At the HSE06 on r²SCAN geometries level, a Zn atom (bonded to 4 O; 2.70 Å from the defect) at interstitial H (charge -1; as H on metal; nearest metals Zn at 1.6 Å, Ga at 1.9 Å, Zn at 2.7 Å, Zn at 3.0 Å and Zn at 3.6 Å) in amorphous InGaZnO$_4$ (remark: such values missed their lab check; a learned potential made the glass; usually not the lowest form at this charge) shows a ⁶⁷Zn C_Q of -31.5 MHz.